According to DFT-r2SCAN, an O atom (bonded to 1 In and 2 Zn; 3.61 Å from the defect) at an O vacancy (charge +2; the missing O was bonded to 1 Ga and 3 Zn; nearest metals Zn at 1.8 Å, Ga at 2.0 Å, Zn at 2.8 Å, Zn at 2.8 Å and In at 3.5 Å) in reduced-density amorphous InGaZnO4 (ρ = 5.24 g cm⁻³) (remark: not checked against measurements; a learned potential made the glass; includes a lasting rearrangement of the glass; without the cell's charged background, about 0.2 eV higher per unit of positive charge; with the core hole its sign may differ) has an O 1s binding energy shift in the initial-state approximation, relative to the O mean in the pristine film of -0.72 eV and a ΔEB(O 1s, initial state) with respect to the same site in the defect-free cell of 0.03 eV.